crystal	symmetry	case	theory	remark	result
CaIn2As2	R-3m	electrons	r2SCAN + SOC	The undoped crystal's own electrons and holes change the coefficient by 10 μV/K or more up to 10¹⁸ per cm³ at 600 K and up to 10¹⁹ at 900 K, and the second set's often at heavier doping and lower temperature too. Those values hang on the gap, and on giving electrons and holes the same relaxation time. r2SCAN usually makes a gap too narrow. HSE06 gives these bands a gap of 0.44 eV	maximum power factor per unit relaxation time (PF/τ) for Seebeck magnitudes ≥ 100 μV/K at 900 K 44 ×10¹⁰ W/(m K² s)
BaSrPt8B2	P6/mmm	-	r²SCAN	-	electric field gradient (EFG) Vzz at boron nuclei -0.27 ×10²¹ V/m²; modulus of the boron nuclear quadrupole coupling e²Qq/h 0.263 MHz; highest nuclear quadrupole resonance frequency of boron 0.132 MHz